First-principles data

WMo3S3Se5 (P3m1), +2.4% biaxial strain in the (0001) plane, other dimensions held
functional: GFN1-xTB (tight binding)
reciprocal of the direction-averaged inverse hole effective mass: 1.226 m0
elastic strain energy: 11.73 meV atom⁻¹
mean in-plane stress σ∥ (positive = tensile): 3.968 GPa

CaPbS2 (calcium lead sulfide) (R-3m, rhombohedral)
functional: PBE
reciprocal of the direction-averaged inverse hole effective mass: 0.342 m0

PbGe2Si3N8 (Pm, monoclinic)
functional: PBEsol
remark: doubtful
reciprocal of the direction-averaged inverse hole effective mass: 1.493 m0

HfSn2SiO8 (Pmmm), +2% biaxial strain in the (001) plane
functional: rSCAN
reciprocal of the direction-averaged inverse hole effective mass: 2.035 m0

Ni3TeO6 (R3)
functional: PBEsol
remark: doubtful: the gap is so narrow that the bands may be inverted
reciprocal of the direction-averaged inverse hole effective mass: 2.550 m0

ZrWO5 (zirconium tungsten oxide) (Pmn21, orthorhombic)
functional: LDA
remark: doubtful
reciprocal of the direction-averaged inverse hole effective mass: 2.535 m0

Cs2AlGaS4 (cesium aluminum gallium sulfide) (C2, monoclinic), under biaxial strain of +2.4% in the (001) plane, other dimensions fixed
functional: rev-vdW-DF2
remark: doubtful
reciprocal of the direction-averaged inverse hole effective mass: 2.656 m0

Y2O3 (yttrium oxide) (R-3c, rhombohedral)
functional: PBEsol
remark: doubtful
reciprocal of the direction-averaged inverse hole effective mass: 2.132 m0